DFT results

PET-OMat-S (machine-learned potential) predicts that BaPt$_{5}$ (P6/mmm) has a volume of 20 Å^3/atom. HISS predicts that ordered HfSi$_{0.5}$Ge$_{0.5}$ (Pmn2$_{1}$) has a volume of 17 Å^3/atom. HISS predicts that TaVSi2Sb2 (P4mm) has a volume of 17 Å^3/atom. DFT (r2SCAN) predicts that CaBi2ZrO6 (R3) (at 3 GPa) has a volume of 15 Å^3/atom. N12 gives Sc$_{2}$InYN$_{4}$ (P2/m) a volume of 12 Å^3/atom. MS0 predicts that SrMgAg$_{2}$Ga$_{2}$ (P$\bar{3}$m1) has a volume of 22 Å^3/atom. PET-OMat-S (machine-learned potential) predicts that SrRu$_{2}$GaAs (I4mm) has a volume of 20 Å^3/atom. hybrid DFT (HSE06) predicts that Ga3AlAs3Sb (R3m) has a volume of 24 Å^3/atom.